When w-AlN:Sc with Sc at 25% of cation sites (zero stress, one Al36Sc12N48 SQS supercell, coherent switching path through the planar layered-hexagonal structure) is calculated with r2SCAN+rVV10 (remark: not checked against measurements), the energy barrier for polarization reversal is 117.4 meV per formula unit and the energy offset of the reversed-polarization state from the starting state, without dopant migration is 4.0 meV per formula unit.

When polar orthorhombic (Pca21) Hf0.5Zr0.5O2 with Lu on 12.5% of the cation sites and Ta on 12.5% of the cation sites (stress-free, one quasi-random Hf12Zr12Lu4Ta4O64 cell, uniform polarization reversal with oxygen crossing the cation planes, through Pbcm) is calculated with HSE06 on r2SCAN+rVV10 geometries (remark: not checked against measurements), the energy barrier for polarization reversal is 172.1 meV per formula unit.

We ran r2SCAN+rVV10 on w-AlN:Sc with Sc at 25% of cation sites ((0001) film, ε_xx = ε_yy = +2%, single SQS cell (Al36Sc12N48), lowest unconstrained switching pathway found, 48 f.u. switched) (remark: not checked against measurements) and found that its energy barrier for polarization reversal is 64.4 meV per formula unit.

We ran PBEsol on orthorhombic Pca2_1 Hf0.5Zr0.5O2 with Al and Y on 3.12% and 3.12% of the cation sites and compensating V_O on 1.56% of the O sites (unstressed, one Hf15Zr15AlYO63 SQS, uniform polarization inversion, polar → tetragonal → reversed polar) (remark: not checked against measurements) and found that its energy barrier for polarization reversal is 39.7 meV per formula unit, its energy offset of the reversed-polarization state from the starting state, without dopant migration is 10.1 meV per formula unit and its half the switched polarization along c is 48.1 μC/cm².

When polar orthorhombic (Pca21) HfO2 with Ba on 3.12% of the cation sites and compensating vacancies on 1.56% of the O sites ((001) film at -3% biaxial strain, one quasi-random Hf31BaO63 cell, uniform polarization reversal with the polar and spacer layers swapping roles) is calculated with PBEsol (remark: not checked against measurements), the energy barrier for polarization reversal is 97.9 meV per formula unit, the energy offset of the reversed-polarization state from the starting state, without dopant migration is 41.0 meV per formula unit and the half the switched polarization along c is 58.8 μC/cm².

We ran HSE06 on r2SCAN+rVV10 geometries on w-AlN:Gd with Gd at 25% of cation sites (cell relaxed to zero stress, single Al36Gd12N48 SQS, lowest-energy polarization inversion path found with no imposed uniformity, 48 f.u.) (remark: not checked against measurements) and found that its energy barrier for polarization reversal is 49.3 meV per formula unit.

When polar orthorhombic (Pca21) HfO2 with Sr on 3.12% of the cation sites and compensating vacancies on 1.56% of the O sites ((111) film at 0% biaxial strain, one quasi-random Hf31SrO63 cell, lowest unconstrained path found for polarization reversal in 32 formula units) is calculated with r2SCAN+rVV10 (remark: not checked against measurements), the energy barrier for polarization reversal is 50.8 meV per formula unit.

When polar orthorhombic (Pca21) HfO2 with V on 12.5% of the cation sites and compensating vacancies on 3.12% of the cation sites (stress-free, one quasi-random Hf27V4O64 cell, uniform polarization reversal with the polar and spacer layers swapping roles) is calculated with r2SCAN+rVV10 (remark: not checked against measurements), the energy barrier for polarization reversal is 59.5 meV per formula unit, the energy offset of the reversed-polarization state from the starting state, without dopant migration is 22.3 meV per formula unit and the half the switched polarization along c is 44.7 μC/cm².

We ran PBEsol on w-AlN:Gd with Gd at 33.3% of cation sites (0% biaxially strained (0001) film, disorder represented by a single Al32Gd16N48 SQS, concerted polarization flip through the flat-layered hexagonal structure) (remark: not checked against measurements) and found that its energy barrier for polarization reversal is 341.6 meV per formula unit and its energy offset of the reversed-polarization state from the starting state, without dopant migration is 2.2 meV per formula unit.

When orthorhombic Pca2_1 ZrO2 with Al and Gd on 3.12% and 3.12% of the cation sites and compensating V_O on 1.56% of the O sites (unstressed, one Zr30AlGdO63 SQS, uniform polarization inversion, polar → tetragonal → reversed polar) is calculated with HSE06 on r2SCAN+rVV10 geometries (remark: not checked against measurements), the energy barrier for polarization reversal is 21.9 meV per formula unit.

When w-AlN:Gd with Gd at 8.33% of cation sites (+1% biaxially strained (0001) film, disorder represented by a single Al44Gd4N48 SQS, concerted polarization flip through the flat-layered hexagonal structure) is calculated with PBEsol (remark: not checked against measurements), the energy barrier for polarization reversal is 314.0 meV per formula unit and the energy offset of the reversed-polarization state from the starting state, without dopant migration is 0.6 meV per formula unit.

We ran PBEsol on w-Al0.67Sc0.33N:Ga with Ga at 16.7% of cation sites ((0001) film, ε_xx = ε_yy = +3%, single SQS cell (Al24Sc16Ga8N48), lowest unconstrained switching pathway found, 48 f.u. switched) (remark: not checked against measurements) and found that its energy barrier for polarization reversal is 45.0 meV per formula unit.